Simulation summary

Task: estimate the DFT (r2SCAN) result for Sn₂Ag₂Sr (I4/mmm).
Answer: mean net atomic charge of Sr from Bader analysis 1.42 e, mean net atomic charge of Ag from Bader analysis -0.39 e and mean net atomic charge of Sn from Bader analysis -0.32 e

Q: What does r2SCAN+U give for Sr₂CoB₂O₆ (C2/m)?
A: The mean net atomic charge of Sr from Bader analysis is 1.64 e, the mean net atomic charge of Co from Bader analysis is 1.44 e, the mean net atomic charge of B from Bader analysis is 2.39 e and the mean net atomic charge of O from Bader analysis is -1.58 e.

Task: estimate the DFT (r2SCAN) result for Cu2BeSnSe4 (I-4).
Answer: mean net atomic charge of Cu from Bader analysis 0.42 e, mean net atomic charge of Be from Bader analysis 1.63 e, mean net atomic charge of Sn from Bader analysis 1.23 e and mean net atomic charge of Se from Bader analysis -0.92 e

Task: estimate the DFT (r2SCAN) result for Al₈Mn₄Tb (I4/mmm).
Answer: mean net atomic charge of Tb from Bader analysis 1.42 e, mean net atomic charge of Mn from Bader analysis -1.17 e and mean net atomic charge of Al from Bader analysis 0.41 e

Task: estimate the DFT (r2SCAN) result for Ho₂SiO₄S (Pbcm).
Answer: mean net atomic charge of Ho from Bader analysis 2.19 e, mean net atomic charge of Si from Bader analysis 3.31 e, mean net atomic charge of O from Bader analysis -1.59 e and mean net atomic charge of S from Bader analysis -1.32 e

Task: estimate the DFT (r2SCAN) result for Rh₂Mg₅Ca (Immm).
Answer: mean net atomic charge of Ca from Bader analysis 1.39 e, mean net atomic charge of Mg from Bader analysis 1.28 e and mean net atomic charge of Rh from Bader analysis -3.90 e

Q: What does r2SCAN+rVV10 give for MgGeF₆·6H₂O (P2₁/c)?
A: The mean net atomic charge of Mg from Bader analysis is 1.78 e, the mean net atomic charge of Ge from Bader analysis is 2.80 e, the mean net atomic charge of O from Bader analysis is -1.29 e, the mean net atomic charge of H from Bader analysis is 0.64 e and the mean net atomic charge of F from Bader analysis is -0.76 e.

Q: What does r2SCAN+rVV10 give for AuFrCl₄ (C2/c)?
A: The mean net atomic charge of Fr from Bader analysis is 0.89 e, the mean net atomic charge of Au from Bader analysis is 0.83 e and the mean net atomic charge of Cl from Bader analysis is -0.43 e.

Q: What does r2SCAN+rVV10 give for ZrHf₃Se₈ (R3̄m)?
A: The mean net atomic charge of Hf from Bader analysis is 2.09 e, the mean net atomic charge of Zr from Bader analysis is 2.04 e and the mean net atomic charge of Se from Bader analysis is -1.04 e.

Q: What does r2SCAN+U give for AgMnVCl6 (P-31c)?
A: The mean net atomic charge of Ag from Bader analysis is 0.68 e, the mean net atomic charge of Mn from Bader analysis is 1.46 e, the mean net atomic charge of V from Bader analysis is 1.79 e and the mean net atomic charge of Cl from Bader analysis is -0.65 e.

Q: What does DFT (r2SCAN) give for VRh₂Si (I4/mmm)?
A: The mean net atomic charge of Rh from Bader analysis is -0.74 e, the mean net atomic charge of V from Bader analysis is 1.22 e and the mean net atomic charge of Si from Bader analysis is 0.26 e.

Task: estimate the DFT (r2SCAN) result for URh₂Rb₂S₆ (C2/m).
Answer: mean net atomic charge of Rb from Bader analysis 0.82 e, mean net atomic charge of Rh from Bader analysis 0.60 e, mean net atomic charge of U from Bader analysis 2.09 e and mean net atomic charge of S from Bader analysis -0.82 e